DFT-r2SCAN gives Ag2Au6Zn (space group P42/mnm) an ε_1 at 633 nm of -15 and an optical dielectric constant (imaginary part, 633 nm) of 3.4.
DFT-r2SCAN gives ScHfSnC (space group No. 164) an ε_1 at 633 nm of 2.1 and an optical dielectric constant (imaginary part, 633 nm) of 18.
DFT-r2SCAN gives Y2GaSi2 (space group No. 12) an ε_1 at 633 nm of 2.6 and an optical dielectric constant (imaginary part, 633 nm) of 18.
DFT-r2SCAN gives Mn3Fe (space group No. 71) an ε_1 at 633 nm of -1.1 and an optical dielectric constant (imaginary part, 633 nm) of 35.
DFT-r2SCAN gives Mg2AuGa8 (space group No. 123) an ε_1 at 633 nm of -35 and an optical dielectric constant (imaginary part, 633 nm) of 29.
DFT-r2SCAN gives SrRhAgP (space group No. 129) an ε_1 at 633 nm of -4.2 and an optical dielectric constant (imaginary part, 633 nm) of 7.6.
DFT-r2SCAN gives WRhPt (space group I4mm) an ε_1 at 633 nm of -16 and an optical dielectric constant (imaginary part, 633 nm) of 31.
r2SCAN+rVV10 predicts that BaAg2AsTe4 (space group No. 23) has an ε_1 at 633 nm of 8.8 and an optical dielectric constant (imaginary part, 633 nm) of 11.
DFT-r2SCAN gives rock-salt EuO an ε_1 at 633 nm of 0.49 and an optical dielectric constant (imaginary part, 633 nm) of 5.5.
DFT-r2SCAN gives YNi2Si2 (space group I4/mmm) an ε_1 at 633 nm of -1.3 and an optical dielectric constant (imaginary part, 633 nm) of 9.5.
DFT-r2SCAN gives NaVSe2 (space group No. 166) an ε_1 at 633 nm of 9.1 and an optical dielectric constant (imaginary part, 633 nm) of 3.9.
DFT-r2SCAN predicts that Sc5NiIn4 (space group P4/mmm) has an ε_1 at 633 nm of 4.8 and an optical dielectric constant (imaginary part, 633 nm) of 15.
DFT-r2SCAN predicts that Sr2CdZn4Sn3 (space group No. 115) has an ε_1 at 633 nm of 8.7 and an optical dielectric constant (imaginary part, 633 nm) of 26.
DFT-r2SCAN predicts that ZrNiPdSn (space group No. 216) has an ε_1 at 633 nm of 8.0 and an optical dielectric constant (imaginary part, 633 nm) of 16.
DFT-r2SCAN predicts that ErPt4In (space group No. 216) has an ε_1 at 633 nm of 8.5 and an optical dielectric constant (imaginary part, 633 nm) of 25.
DFT-r2SCAN predicts that Mg6CuZn (space group No. 139) has an ε_1 at 633 nm of -32 and an optical dielectric constant (imaginary part, 633 nm) of 16.
DFT-r2SCAN predicts that BaSr5Mg6 (space group No. 65) has an ε_1 at 633 nm of -3.1 and an optical dielectric constant (imaginary part, 633 nm) of 12.
DFT-r2SCAN gives ScMgPtAu (space group No. 216) an ε_1 at 633 nm of -8.0 and an optical dielectric constant (imaginary part, 633 nm) of 4.5.
DFT-r2SCAN gives La2Pd4PtGe3 (space group No. 115) an ε_1 at 633 nm of -3.2 and an optical dielectric constant (imaginary part, 633 nm) of 15.
DFT-r2SCAN gives Sr3Au3In8 (space group No. 71) an ε_1 at 633 nm of -4.1 and an optical dielectric constant (imaginary part, 633 nm) of 26.
DFT-r2SCAN predicts that CaCuZn2 (space group No. 160) has an ε_1 at 633 nm of -8.8 and an optical dielectric constant (imaginary part, 633 nm) of 6.5.
DFT-r2SCAN predicts that Li2ZnGa (space group No. 216) has an ε_1 at 633 nm of -6.6 and an optical dielectric constant (imaginary part, 633 nm) of 1.7.
DFT-r2SCAN gives Pd5CuAu6 (space group No. 71) an ε_1 at 633 nm of -7.1 and an optical dielectric constant (imaginary part, 633 nm) of 16.
DFT-r2SCAN gives SrLa2Ru (space group No. 160) an ε_1 at 633 nm of 1.2 and an optical dielectric constant (imaginary part, 633 nm) of 18.
DFT-r2SCAN predicts that Sc2ZrSi2 (space group No. 127) has an ε_1 at 633 nm of 3.2 and an optical dielectric constant (imaginary part, 633 nm) of 14.
DFT-r2SCAN gives Sc4Pd3Ga (space group No. 166) an ε_1 at 633 nm of -3.0 and an optical dielectric constant (imaginary part, 633 nm) of 7.7.
DFT-r2SCAN gives Mg2Au2Sb (space group No. 127) an ε_1 at 633 nm of -16 and an optical dielectric constant (imaginary part, 633 nm) of 30.
DFT-r2SCAN predicts that LaAl2 (space group No. 194) has an ε_1 at 633 nm of -4.3 and an optical dielectric constant (imaginary part, 633 nm) of 31.
DFT-r2SCAN gives BaAu2Al (space group P63/mmc) an ε_1 at 633 nm of -4.8 and an optical dielectric constant (imaginary part, 633 nm) of 9.7.
DFT-r2SCAN predicts that Ba5Sr2In5 (space group No. 166) has an ε_1 at 633 nm of -6.2 and an optical dielectric constant (imaginary part, 633 nm) of 11.
DFT-r2SCAN predicts that PdPtAuIn (space group No. 216) has an ε_1 at 633 nm of -7.1 and an optical dielectric constant (imaginary part, 633 nm) of 11.
DFT-r2SCAN gives LaCuZn2 (space group No. 216) an ε_1 at 633 nm of -14 and an optical dielectric constant (imaginary part, 633 nm) of 22.